Task: estimate the PBEsol ΔSCF on r2SCAN+rVV10 geometries result for a surface Ti atom (bonded to 5 N and H; 0.1 Å below the adsorbate-free surface's top heavy atom; one of 2 alike) beside intact adsorbed SiH2 on bare TiN (100) substrate (coverage 0.86 per nm²) (remark: its lab check passed, but had no case like this).
Answer: core-level Ti 2p3/2 binding-energy shift (relative to the substrate's own line) 0.02 eV

Q: What does PBEsol ΔSCF on r2SCAN+rVV10 geometries give for a Ti atom (in C6H16N2Ti; bonded to 2 N, and to 2 O of the surface) of the adsorbed product of the step O-H* + O-Ti(NEtMe)3* → (O)2Ti(NEtMe)2* + HNEtMe (earlier: Ti(NEtMe)4 binds at O-H and loses NEtMe as HNEtMe) on TiO₂(001) (anatase, hydroxylated, terminal OH at 4.7 nm⁻²) (coverage 0.78 per nm²) (remark: not checked against measurements; the real surface's full reconstruction is left out; the product may have lower forms; less sure for a transition metal in a compound)?
A: The core-level Ti 2p3/2 binding-energy shift (relative to Ti bonded to 4 N in gaseous Ti(NEtMe)4) is 1.31 eV.

Q: What does RPBE ΔSCF on r2SCAN+rVV10 geometries give for a surface Ti atom (bonded to 8 Si, and to S of the adsorbate; level with the adsorbate-free surface's top heavy atom) beside intact adsorbed COS on bare TiSi₂ (001) substrate (C54 phase) (coverage 0.64 per nm²) (remark: its lab check passed, but had no case like this; the thin slab distorts; the surface is metastable, as it has a lower form; partly dissociated, with a bond stretched by over 18%)?
A: The core-level Ti 2p3/2 binding-energy shift (relative to the substrate's own line) is 0.46 eV.